Computed values

Rb3ZnMn2F9 [P-3m1] was studied in r2SCAN+U shifted to the HSE06 gap, where its optical absorption edge at 1 μm⁻¹ (direct transitions only) equals 5.91 eV, its calculated absorption onset energy minus bandgap equals 0.69 eV, its optical absorption edge at 10 μm⁻¹ (direct transitions only) equals 7.89 eV, its α_direct at λ = 589 nm equals 0.00 per μm and its ideal PCE at 0.5 μm absorber thickness (direct transitions only) equals 0.0 %.
The Mössbauer signal from 119Sn nuclei in orthorhombic Rh2InSn2 [Pmmn, No. 59] was studied in r2SCAN, where its average Mössbauer isomer shift (IS) referenced to CaSnO3 or SnO2 equals 1.77 mm/s.
hexagonal Ti6SiBi2 [P-62m, No. 189] was studied in r2SCAN, where its density of states at the Fermi energy equals 0.64 per eV per atom.
Within r2SCAN, orthorhombic VPtGa [Cmmm, No. 65] is found to have a density of states at the Fermi level with spin-orbit coupling of 0.44 per eV per atom.
AuInSnSe3 [Cmcm] was studied in HSE06, where its calculated bandgap equals 0.68 eV.
Within r2SCAN, orthorhombic WMo2MnB4 [Amm2, No. 38] is found to have an ε2 at 3 eV excluding the intraband (Drude) term of 15 and an ε2 at 5 eV excluding the intraband (Drude) term of 13.
Within r2SCAN, Pd5Pt2Au5 [C2/m] is found to have a real relative permittivity (n² − k²) at 633 nm of -11 and a dielectric loss factor ε″ at 633 nm wavelength of 17.
monoclinic Sn4SiS6 [Cc, No. 9] was studied in r2SCAN, where its Eg (r2SCAN, no SOC) equals 1.57 eV.
orthorhombic Ag3Au2Sn [Fddd, No. 70] was studied in r2SCAN, where its plasma frequency ωp equals 6.22 eV, its vF,rms equals 10.1 ×10⁵ m/s, its figure of merit ρ0λ equals 13.4 ×10⁻¹⁶ Ω m², its minimum plasma frequency equals 5.87 eV, its ωp,max equals 6.44 eV and its ρ × λ (best axis) equals 11.9 ×10⁻¹⁶ Ω m².
Within r2SCAN, AgB2S4O16 [P-1] is found to have a stiffness matrix element C24 of -18.6 GPa, a stiffness matrix element C25 of 7.2 GPa, a stiffness matrix element C26 of -6.2 GPa, a stiffness matrix element C34 of -10.0 GPa, a stiffness matrix element C35 of 7.8 GPa and a stiffness matrix element C36 of -4.5 GPa.
C6H12K2MnN8O16 [P-1] was studied in r2SCAN+U+rVV10, where its DOS effective mass md* of the conduction band equals 5.0 m0, its effective density of states in the conduction band at 300 K equals 2.8e+20 cm^-3, its CB1–CB2 separation within the CBM spin channel equals 0.14 eV, its opposite-spin CB edge relative to the overall CB minimum equals 0.02 eV, its hole effective mass mp* equals 8.7 m0 and its valence-band density-of-states effective mass equals 6.8 m0.
Within r2SCAN, tetragonal Y2PdAu [P4/mmm, No. 123] is found to have an average imaginary part of the interband relative permittivity (800–2500 nm) of 16.